r2SCAN+rVV10 predicts that monoclinic C4H6CaN6O8P2 [P2_1/c] has a bulk modulus of 21 GPa.